According to r2SCAN, an In atom (with a share of the trapped electrons; neighbours O at 2.27, 2.41 and 2.46 Å; nearest metal Ga at 3.30 Å; 2.51 Å from the defect) at interstitial H (charge -1; as a hydroxyl; nearest metals Zn at 2.5 Å, In at 2.5 Å, In at 2.6 Å, Zn at 2.6 Å and In at 3.6 Å) in low-density non-crystalline InGaZnO4 (mass density 5.24 g/cm³) (remark: a learned potential made the glass; metals trap two of the electrons, and in HSE06 such forms are almost never as stable as charge +1; includes a lasting rearrangement of the glass) has a gain of s electrons in the atom's sphere (relative to the same atom without the defect) of 0.42.
At the r2SCAN level, a Ga atom (with a share of the trapped electrons; neighbours O at 1.82, 1.90 and 1.95 Å; nearest metal In at 2.71 Å; 1.67 Å from the defect) at an O vacancy (charge 0; the missing O was bonded to 1 In and 2 Ga; nearest metals In at 1.5 Å, Ga at 1.7 Å, Ga at 2.8 Å, Zn at 3.2 Å and Zn at 3.3 Å) in a-InGaZnO (In:Ga:Zn = 2:1:1) (remark: a learned potential made the glass) shows a gain of s electrons in the atom's sphere (relative to the same atom without the defect) of 0.07.